Co3NiSi4 (R3), -3% uniaxial strain along [1-100]; DFT-PBE; unit cell dimension c: 7.793 Å; calculated density: 6.657 g/cm^3; avg. NN distance rNN: 2.305 Å; distance from silicon to the closest atom in its first coordination shell: 2.271 Å; longest Si bond length in the first coordination shell: 2.805 Å; mean lateral strain ε_lat: 0.881 %